Simulation summary

r2SCAN run on Rb2OsF2Cl4 (C2/m), neutral Cl vacancy, 36-atom cell (remark: doubtful: the run may have ended in a false, metastable or unconverged electronic or spin state) finished: cell spin magnetic moment = 7 Bohr magnetons, largest on-site spin moment = 1.132 Bohr magnetons
PBEsol run on Mg4AlNbO8 (F-43m), neutral Nb vacancy, 56-atom cell finished: cell spin magnetic moment = 5 Bohr magnetons, largest on-site spin moment = 0.742 Bohr magnetons
GAM run on Mn₂CaNAs (Cmcm, no. 63), neutral Ca-site vacancy, 30-atom cell (remark: doubtful) finished: cell spin magnetic moment = 0.306 Bohr magnetons, largest on-site spin moment = 3.650 Bohr magnetons
LDA run on Ga₂In₄P₅As (Pm, no. 6), neutral Ga-site vacancy (next to 4 P), 24-atom cell (remark: doubtful: the moment doesn't fit the electron count, so bands are partly filled on this k-mesh) finished: cell spin magnetic moment = 0.754 Bohr magnetons, largest on-site spin moment = 0.144 Bohr magnetons
DSH run on 6H-zinc(II) sulfide, Sc substitutional on Zn (site 2 of 3), 1 in 18 finished: cell spin magnetic moment = 1 Bohr magnetons
r2SCAN run on Li3NbO4 (I-43m), Y substituting for Nb, 1 in 4 finished: cell spin magnetic moment = 2 Bohr magnetons, largest on-site spin moment = 0.490 Bohr magnetons
r2SCAN run on 2H-molybdenum(IV) sulfide (P6₃/mmc, no. 194), Li substitutional on Mo, 1 in 8 (remark: doubtful: the moment doesn't fit the electron count, so bands are partly filled on this k-mesh) finished: cell spin magnetic moment = 2.188 Bohr magnetons, largest on-site spin moment = 0.305 Bohr magnetons
PBEsol run on Zn3Ga2Si3N8 (Cmm2), Al substituting for Zn (4-fold site), 1 in 6 (remark: doubtful) finished: cell spin magnetic moment = 0.474 Bohr magnetons, largest on-site spin moment = 0.019 Bohr magnetons
r2SCAN run on Mg2NiO4 (Imma), Cu substituting for Ni, 1 in 4 finished: cell spin magnetic moment = 1.002 Bohr magnetons, largest on-site spin moment = 0.483 Bohr magnetons
SOGGA run on Co₃Ir₄Fe (I4/mmm, no. 139), neutral Fe-on-Ir antisite, 32-atom cell (remark: doubtful) finished: cell spin magnetic moment = 23.66 Bohr magnetons
r2SCAN run on MnCs₂F₂Cl₄ (I4/mmm, no. 139), neutral F-site vacancy, 36-atom cell finished: cell spin magnetic moment = 13 Bohr magnetons, largest on-site spin moment = 3.470 Bohr magnetons
HSE06 run on h-ferrosoferric oxide (Cmcm, no. 63), Si substitutional on Fe (site 1 of 2), 1 in 18 (remark: not the ground state) finished: cell spin magnetic moment = 78 Bohr magnetons, largest on-site spin moment = 4.102 Bohr magnetons
SOGGA run on Zn₃Cd₄MgS₈ (Pm, no. 6), neutral Cd-site vacancy (site 4 of 4), 32-atom cell (remark: doubtful: the moment doesn't fit the electron count, so bands are partly filled on this k-mesh) finished: cell spin magnetic moment = 0.983 Bohr magnetons, largest on-site spin moment = 0.188 Bohr magnetons
r2SCAN run on GeSe (germanium(II) selenide), Al substitutional on Ge in a sheet, 3.7% Al finished: cell spin magnetic moment = 1 Bohr magnetons, largest on-site spin moment = 0.256 Bohr magnetons
rev-vdW-DF2 run on chalcopyrite AgInS2 (I-42d), Ta substituting for In, 1 in 8 (remark: doubtful: the moment doesn't fit the electron count, so bands are partly filled on this k-mesh) finished: cell spin magnetic moment = 1.292 Bohr magnetons, largest on-site spin moment = 0.701 Bohr magnetons
LDA run on NaCsC₂ (Pbcm, no. 57), neutral C-site vacancy (5-fold site), 32-atom cell (remark: doubtful: a label or description may not fit the structure that was computed) finished: cell spin magnetic moment = 2 Bohr magnetons